Computed values

Q: What does RPBE give for C substituting for Si at the coincidence interface of Si-terminated NiSi2(111) with Ti-terminated TiN(111) (one solute atom per 0.88 nm², matched at 7:12 surface cells, rotated by 10.9°, TiN strained by -2.8% and -2.8%) (remark: not checked against measurements; an idealized interface, with no sites tried inside the TiN)?
A: The minimum segregation energy over all sites, relative to a substitutional site in bulk NiSi2 (negative if bound) is -1.98 eV.

Task: estimate the DFT-r2SCAN result for P occupying a Ni site at the coincidence-site-lattice Σ5 (310)[001] symmetric tilt boundary in fluorite NiSi2 (one solute atom per 0.92 nm²) (remark: not checked against measurements).
Answer: minimum segregation energy over all sites, relative to a substitutional site in bulk NiSi2 (negative if bound) -1.75 eV